DFT results

We ran PET-MAD-S 1.6 (machine-learned potential) on In₅GaN₆ (space group P3m1, no. 156) (-0.5% strain applied along the [0001] axis) and found that its strain-induced change in total energy is 0.217 meV atom⁻¹ and its uniaxial normal stress (compression negative) is -0.953 GPa. We ran SevenNet-0 (machine-learned potential) on ordered W₀.₅Mo₀.₅C (space group Pmm2, no. 25) (+0.8% strain applied along the [010] axis) and found that its strain-induced change in total energy is 0.658 meV atom⁻¹ and its uniaxial normal stress (compression negative) is 2.483 GPa. When In5N2As3 (space group C2) (-1.5% biaxial strain in the (001) plane, other dimensions held) is calculated with DFT-PBEsol, the strain-induced change in total energy is 5.731 meV atom⁻¹ and the average in-plane normal stress (+ tensile, − compressive) is -2.825 GPa. When TlCl (space group Fm-3m) (+1.5% uniaxial strain along [001]) is calculated with PET-OMAD-S (machine-learned potential), the strain-induced change in total energy is 0.982 meV atom⁻¹ and the uniaxial normal stress (compression negative) is 0.637 GPa. When cubic BaZrO3 (space group Pm-3m) (+2% uniaxial strain along [111]) is calculated with MACE-MPA-0 (machine-learned potential), the strain-induced change in total energy is 3.634 meV atom⁻¹ and the uniaxial normal stress (compression negative) is 3.757 GPa. We ran DFT-r2SCAN on ordered Hg₀.₅Zn₀.₅Se (space group P3m1, no. 156) ((0001) biaxial strain, ε∥ = +1%, ε⊥ = 0) and found that its strain-induced change in total energy is 1.804 meV atom⁻¹ and its average in-plane normal stress (+ tensile, − compressive) is 1.169 GPa. When vacancy-ordered double perovskite Cs2TeCl6 (space group Fm-3m) (+2% biaxial strain in the (001) plane) is calculated with DFT-r2SCAN, the strain-induced change in total energy is 1.461 meV atom⁻¹ and the average in-plane normal stress (+ tensile, − compressive) is 0.335 GPa. We ran DFT-PBEsol on rock-salt LaP (space group Fm-3m) (+2.4% shear strain between [110] and [001]) and found that its strain-induced change in total energy is 1.545 meV atom⁻¹ and its shearing stress is 0.778 GPa.